Computed values

compound; space group; system; theory; remark; result; experimental value
ordered In0.75Ga0.25P; P-43m; -; PBEsol+D3(BJ); -; volume 23.8 Å³ per atom; -
SnGe2O6; C222; -; PBEsol; -; volume 18.5 Å³ per atom; -
hafnium cobalt nickel silicide (HfCoNiSi2); I-4m2; -2.4% biaxial strain parallel to (001), zero out-of-plane strain; PET-MAD-S 1.6 (machine-learned potential); -; "energy relative to the unstrained cell 19.51 meV/atom; mean in-plane stress, positive in tension -10.59 GPa"; -
delta-Al3Ni2; -; uniaxial ε_[0001] = +1.6%, ε⊥ = 0; EAM (force field); -; "energy relative to the unstrained cell 1.501 meV/atom; uniaxial stress, positive in tension 1.871 GPa"; -
cesium gold sulfide (CsAu3S2); P-3m1; -; PBE; -; formation energy -0.51 eV per atom; -
Hf2Ta3NbC6; Pm; -; PBEsol; -; density of states within about 0.4 eV of the Fermi level 0.282 states/eV per atom; -
manganese selenide (MnSe2); Pa-3; moments aligned ferromagnetically; LDA; doubtful: it includes the strain energy of another functional's geometry; formation energy -0.33 eV per atom; -
indium aluminum arsenide (In5AlAs6); Cm; ε_[100] = +1.5%, uniaxial; PBE; -; volume 28.7 Å³ per atom; -
gallium aluminum arsenide (Ga5AlAs6); R3; -; PBEsol; -; electron effective mass 0.05 electron masses; -
MgGeAs2; I-42d; in the MgSiAs2 lattice; WC; -; bulk modulus 72 GPa; -
ordered Sn0.5Si0.25Ge0.25O2; Cmmm; external pressure of 4 GPa; LDA; -; hole mass (harmonic mean over directions) 1.372 m_e; -
PtCu3Al6; Pm; -; PET-MAD-S 1.6 (machine-learned potential); without LO-TO splitting; highest zone-center phonon 393 cm⁻¹; -
ordered Sc0.75In0.25N; C2/m; (001) biaxial strain, ε = -2%; PET-MAD-S 1.6 (machine-learned potential); -; "energy relative to the unstrained cell 12.29 meV/atom; mean in-plane stress, positive in tension -8.857 GPa"; -
cubic HfO2; Fm-3m; -; r2SCAN; -; formation energy -3.85 eV per atom; HfO2 (phase not stated): formation enthalpy = -266 kcal/mol (298 K)
MgZn2S3; Cc; +3.6% shear strain between [001] and [010]; PBEsol; -; electron effective mass 0.19 electron masses; -
IrCo3GeSi3; R3; external pressure of 7.5 GPa; PBEsol; -; volume 11.3 Å³ per atom; -